Computed values

PrGdV2O8 (space group I-4m2) | r²SCAN | site-projected moment m(Gd), neglecting Pr-4f moments 6.89 μ_B